## H-terminated Si(001)-(2×1), reaction SiHCl3(g) + H* → SiHCl2* + HCl(g) (exchange with a surface group; the two bonds swap partners) at a surface Si atom, 2.36 nm² simulation cell
transition-state theory on ωB97M-V//r²SCAN+rVV10 results
remark: not checked against measurements
log10(k/s⁻¹) from the adsorbed state at 800 °C: 3.0
log10(k/s⁻¹) from the adsorbed state at 1000 °C: 4.5